Computed values

diamond-cubic Ge (Fd-3m), S on Ge's site next to a vacancy of Ge, at the measured lattice, charge -1, spin 1/2, about Cs symmetry, nucleus: Ge with 4 Ge at 2.45 to 2.49 Å, 4.33 Å from the atom with the most spin, mean of 2 alike / HSE06 (remark: probably depends on the cell's size; sensitive to the k-mesh; the isotropic part lacks core polarization) / principal HFCC A(⁷³Ge), smallest in magnitude: -6.96 MHz / ⁷³Ge hyperfine principal value A_2 (ordered by magnitude): -7.28 MHz / ⁷³Ge principal hyperfine coupling constant (largest in magnitude): -13.7 MHz
rutile germanium dioxide, Mo substitutional on Ge, charge 0, spin 1, about D2h symmetry, nucleus: Ge with 6 O at 1.86 to 1.92 Å, 2.92 Å from the atom with the most spin, mean of 2 alike / HSE06 (remark: the isotropic part lacks core polarization) / principal HFCC A(⁷³Ge), smallest in magnitude: -20.1 MHz / ⁷³Ge hyperfine principal value A_2 (ordered by magnitude): -20.1 MHz / ⁷³Ge principal hyperfine coupling constant (largest in magnitude): -20.9 MHz